DFT results

With PBE, we obtain for La2MoN2O2 (space group No. 187) (at 2.5 GPa) (remark: doubtful) a spin polarisation near the Fermi level of -30.07 %.
Calculations on a sheet of MoZrTaSe6 with r²SCAN (remark: doubtful) yield a spin polarisation near the Fermi level of 14.42 %.
Calculations on Br2MoN2Te (space group No. 187) with PBE yield a spin polarisation near the Fermi level of -2.66 %.
Calculations on a sheet of BrPV (biaxial in-plane strain ε = +1%) with r²SCAN (remark: doubtful) yield a spin polarisation near the Fermi level of -44.42 %.
With PBEsol, we obtain for CeGa2Pd2 (space group No. 129) ((110) plane strained biaxially by -1.5%) a spin polarisation near the Fermi level of 46.39 %, a largest spin moment on one atom of 0.583 μB, an energy relative to the unstrained cell of 1.363 meV/atom and a mean in-plane stress, positive in tension of -0.574 GPa.
Calculations on O6RuSr2Ti (space group No. 87) with PBE yield a spin polarisation near the Fermi level of -79.61 %.
With PBEsol, we obtain for CoCs2F6Na (space group No. 225) (ε_[111] = -0.5%, uniaxial) a spin polarisation near the Fermi level of -100 %, a largest spin moment on one atom of 3.085 μB, an energy relative to the unstrained cell of 0.053 meV/atom and a uniaxial stress, positive in tension of -0.292 GPa.
With PBE, we obtain for CuPdTi4 (space group No. 123) a spin polarisation near the Fermi level of 3.35 % and a largest spin moment on one atom of 0.262 μB.
Calculations on CoFe2Pd (space group No. 123) (at the lattice parameters of Fe2CoNi) with PBE (remark: doubtful) yield a spin polarisation near the Fermi level of -9.93 %.
Calculations on AgCe2CoIn (space group No. 26) with PBE (remark: doubtful) yield a spin polarisation near the Fermi level of 11.64 %.
Calculations on LaO3V (space group No. 221) (at the lattice parameters of NdVO3) with TPSS (remark: doubtful) yield a spin polarisation near the Fermi level of 71.38 % and a largest spin moment on one atom of 1.545 μB. Measurements on unstrained LaO3V (phase not stated) find an ordered moment of 1.3 μB (for V, C-type antiferromagnetic phase, approximate).
Calculations on BaCoOS (space group No. 63) ((100) plane strained biaxially by -1%) with PBE (remark: doubtful) yield a spin polarisation near the Fermi level of -90.37 %.